Computed values

[optB88-vdW] GeSi₅ (#156): calculated lowest direct band-gap energy E_dir = 1.375 eV
[HSE06@PBE] WMoS₄ (#8): calculated lowest direct band-gap energy E_dir = 2.076 eV; vs measured: Mo0.5W0.5S2 (alloy, P63/mmc): smallest direct gap 1.86 eV (300 K, A exciton transition energy, exciton binding not added)